{"formula": "CaCdNH", "sg": "P63mc", "xc": "PBEsol+D3(BJ)-ATM", "lowest optical-branch frequency at the BZ center (negative for an imaginary mode) [cm^-1]": 51.40, "average ε∞": 6.797, "direction-averaged n(0)": 2.607}
{"formula": "ZrNbP2", "sg": "R3m", "xc": "GGA-PBEsol", "electrical resistivity at 300 K [uOhm cm]": 38}
{"formula": "GaB3N4", "sg": "#215", "xc": "PBEsol+D4", "average ε∞": 5.007, "direction-averaged n(0)": 2.238, "signed birefringence (nε − nω)": 0.000}
{"formula": "Cu2Ga2TeS3", "sg": "#5", "xc": "HSE", "Γ-point frequency of the computational cell's topmost phonon branch [cm^-1]": 342.8, "ΔH_mix relative to CuGaS2 (I-42d) and CuGaTe2 (I-42d) [meV/atom]": 39.92}
{"formula": "HfFe5", "sg": "#65", "xc": "TASK", "density of states within about 0.2 eV of the Fermi energy [states/eV per atom]": 0.766, "electron spin polarization in an energy window around EF [%]": -55.10, "highest spin magnetic moment among all atomic sites [μB]": 2.891}
{"formula": "TiMo2Si6", "sg": "#21", "xc": "BEEF-vdW", "density of states within about 0.2 eV of the Fermi energy [states/eV per atom]": 0.380}
{"formula": "Na3LiSn2O6", "sg": "#1", "xc": "r²SCAN", "remark": "doubtful: the cell and its end members may not have kept one structure", "ΔH_mix relative to Na2SnO3 (C2/c) and Li2SnO3 (C2/c) [meV/atom]": 17.41}
{"formula": "AuCdCuZn", "sg": "F-43m", "xc": "PET-OMat-S (machine-learned potential)", "lowest optical-branch frequency at the BZ center (negative for an imaginary mode) [cm^-1]": 93.91}